Simulation summary

According to PBEsol+U, HfZr₂TiS₈ (P-4m2) (remark: doubtful) has a hole mass (harmonic mean over directions) of 0.338 m_e. According to r2SCAN, YSc₄N₅ (Immm) ((001) plane strained biaxially by -0.8%) has a lattice constant a of 3.215 Å, a lattice constant b of 4.571 Å, a lattice constant c of 16.31 Å, a density of 4.694 g/cm³, a mean distance to the nearest neighbour of 2.247 Å and a shortest distance from Sc to its first shell of neighbours of 2.231 Å.